First-principles data

rev-vdW-DF2 predicts that the reaction 21/2 ScSi(s) + Sc(Me-amd)Cp2(g) → 19/2 ScH2(s) + 2 ScN(s) + 21/2 SiC(s) + 7/2 C(s) (Me-amd: N,N'-dimethylacetamidinate) (remark: this method missed its lab check, putting depositions too far uphill) has an electronic contribution to the reaction energy of -13.52 eV, a ΔG at 200 °C with each gas at 1 bar of -12.64 eV, a ΔG at 300 °C with each gas at 1 bar of -12.07 eV and a ΔG at 400 °C with each gas at 1 bar of -11.49 eV. optB88-vdW//rev-vdW-DF2 predicts that the reaction IrF6(g) + Zn(C2H5)2(g) → Ir(s) + Zn(g) + 2 C2H2(g) + 6 HF(g) (remark: this method missed its lab check, putting depositions too far uphill) has an electronic contribution to the reaction energy of 0.61 eV, a ΔG at 200 °C with each gas at 1 bar of -4.35 eV, a ΔG at 300 °C with each gas at 1 bar of -5.31 eV and a ΔG at 400 °C with each gas at 1 bar of -6.27 eV.